## Ba3HfZr2O9 (space group P-3m1)
r²SCAN results
unit-cell parameter a: 5.934 Å
c: 7.267 Å
ρ: 6.872 g/cm3
mean NN distance: 2.268 Å
avg. distance from Zr to its 6 NNs: 2.103 Å

## AuAg₃In₂ (space group No. 6)
r2SCAN+rVV10 results
cell volume per atom: 18.7 Å³/atom

## BaSrAg2Te2F2 (space group P4mm)
PET-MAD-S 1.6 (machine-learned potential) results
shear modulus (VRH average): 22.32 GPa
E_Hill: 58.06 GPa
elastic modulus C11: 94.08 GPa
elastic modulus C12: 28.11 GPa
elastic modulus C13: 37.38 GPa
elastic modulus C33: 54.46 GPa

## Na2SnGeTe4 (space group Fmm2)
r²SCAN results
cell volume per atom: 37.2 Å³/atom

## cubic perovskite RbMgCl₃, (110)-plane biaxial strain: -0.5%
r2SCAN+D4 results
total energy per atom referenced to zero strain: 0.293 meV atom⁻¹
mean in-plane stress σ_∥ (positive = tensile): -0.381 GPa

## HfSnO₄ (space group No. 15), (100)-plane biaxial strain: +1.5%
GGA-PBEsol results
total (electronic + ionic) dielectric constant: 23.1

## LaPtP (space group No. 194), lattice parameters set to LaPtAs values
GGA-PBEsol results
remark: doubtful
bulk resistivity at room temperature: 64.7 μΩ cm

## VCo₃Al₂ (space group No. 123)
DFT-LDA results
DOS near E_F (about ±0.2 eV): 0.993 states/eV per atom
spin polarization P close to the Fermi level: 34.23 %
largest local magnetic moment (spin contribution): 0.542 Bohr magnetons

## HfZr₂Ru₃ (space group No. 123), -1.5% axial strain in the [001] direction
AM05 results
cell volume per atom: 16.6 Å³/atom

## Ge₇C (space group No. 38)
LAK results
DOS near E_F (about ±0.2 eV): 0.080 states/eV per atom

## BeCd3S4 (space group I-42m), on the lattice of BeCd3Se4
GGA-PBEsol results
remark: doubtful
total (electronic + ionic) dielectric constant: 12.1

## SrMg₂InGe (space group No. 107)
r²SCAN results
ρ × λ parallel to the c axis: 59.16 10⁻¹⁶ Ω m²

## PbTiS3 (space group P4mm)
GW (G₀W₀@HSE06) results
calculated direct band gap: 1.821 eV

## trigonal BaSi2 (space group P-3m1), -2.4% uniaxial strain along [11-20]
GGA-PBEsol results
DOS near E_F (about ±0.2 eV): 0.353 states/eV per atom
Fermi-surface average of v_F: 5.905 10⁵ m/s
direction-averaged ω_p: 4.016 eV
ρ × λ (directional average): 21.05 10⁻¹⁶ Ω m²
total energy per atom referenced to zero strain: 4.428 meV atom⁻¹
uniaxial normal stress (compression negative): -2.390 GPa

## ordered Hg₀.₄Zn₀.₆S (space group No. 160)
HSE results
cell volume per atom: 22.3 Å³/atom

## Ag₂ZnSnS₃Se (space group No. 8)
LAK results
CBM effective mass: 0.16 mₑ